{"compound": "cubic Y2O3", "space_group": "Ia-3", "system": "Ca on Y's site next to interstitial H, charge 0, on the Y site with 6 O at 2.28 Å, atom: Y with 6 O at 2.23 to 2.34 Å and 1 H at 2.36 Å, 2.4 Å from the defect", "method": "HSE06 ΔSCF on r²SCAN geometries", "remark": "such values missed their lab check, which had only other elements", "core-level Y 3d binding-energy shift (relative to the same site in the perfect crystal) [eV]": 0.09, "core-level Y 3d binding-energy shift (relative to the mean over Y's sites in the perfect crystal) [eV]": 0.06}